vacuum-separated ZrO₂ (001) slab containing 6 cation planes and constructed from the non-centrosymmetric orthorhombic structure (space group Pca2_1), polarization along c, 1×2 cell, OH⁻-capped positive face and H⁺-capped negative face with 2 of each per cell, 1 Al replacing Zr with 1 extra H on interstitial sites per 53 Å² cell, dopants in the outermost cation layer of the OH⁻-capped face by r²SCAN+rVV10 (remark: not checked against measurements) => average bond-vector change from doping in cation layer 1, counting from the positively polarized face 0.16 Å, average bond-vector change from doping in cation layer 2, counting from the positively polarized face 0.06 Å, average bond-vector change from doping in cation layer 3, counting from the positively polarized face 0.02 Å, average bond-vector change from doping in cation layer 4, counting from the positively polarized face 0.01 Å, average bond-vector change from doping in cation layer 5, counting from the positively polarized face 0.00 Å, average bond-vector change from doping in cation layer 6, counting from the positively polarized face 0.00 Å
fluorinated bixbyite In2O3(111), with 3.4 F per nm², ligand transfer F* + HBr → Br* + HF, which hands Br to a top In atom (originally bonded to 3 O and 3 F), 1.78 nm² cell by RPBE//r²SCAN+rVV10 (remark: not checked against measurements) => energy of the most strongly bound state found relative to the separated reactants -1.09 eV, E(separated products) − E(most strongly bound state found) 0.53 eV
Hf-doped Σ13 (510)[001] symmetric tilt grain boundary in bcc Mo, 1 solute atom per 0.76 nm² by RPBE (remark: only its sign in r2SCAN was checked against measurements) => Rice-Wang ΔW_sep per solute, most favorable free-surface site on either side of the fracture (< 0 embrittling) 0.23 eV
HfZrO4 (space group Pc), La on Zr's site next to N on O's site, an ordered alloy, in its lowest form at each charge by HSE (remark: not checked against measurements) => minimum principal component of the elastic dipole tensor for q = 0 (positive = expansive) 11.1 eV, intermediate eigenvalue of the elastic dipole tensor in charge state 0 (positive for lattice expansion) 18.9 eV, highest principal component of the elastic dipole tensor, P_max (charge state 0, positive for expansion of the host) 21.2 eV
Ta substituting for Co at the coincidence interface of Si-terminated CoSi2(111) with Ta-terminated WC-type TaN(0001), 1 solute per 0.86 nm², 7:12 surface unit cell match, twist angle 10.9°, TaN strain -2.2% and -2.2% by RPBE (remark: not checked against measurements; an idealized interface, with no sites tried inside the TaN) => segregation energy from its most stable form, off the lattice sites beside an empty Co site, in bulk CoSi2 (negative if bound) (most stable site) -1.55 eV
zinc blende cadmium telluride, point defect Nb_Cd by r²SCAN+rVV10 with HSE06 band edges (remark: spin-orbit coupling matters here, and is left out; less sure for a partly filled d or f shell; a charge may not be stable) => E(+2/+1) - E_VBM 0.17 eV, E_CBM - E(+2/+1) 1.41 eV
hexagonal lanthanum oxide (space group P-3m1), point defect Sc_La, charge -1, spin 1/2, about Cs symmetry, nucleus: Sc with 4 O at 2.00 to 2.02 Å, part of the defect, 3.52 Å from the atom with the most spin by PBEsol on HSE06 geometries (remark: the cell is far too small for this state) => Voronoi spin population of the atom 0.015 electrons
tetragonal dititanium nitride (space group P4₂/mnm), Re impurity, chemical potentials bounded by the elemental phases or spontaneous vacancy formation, competing compounds not considered by optB86b-vdW on r²SCAN geometries (remark: not checked against measurements; a lower, disordered structure isn't counted; this route is in doubt) => Ti-rich equilibrium activation enthalpy of interstitial diffusion, with its most stable site as the zero of energy 4.18 eV, N-rich equilibrium activation enthalpy of interstitial diffusion, with its most stable site as the zero of energy 6.35 eV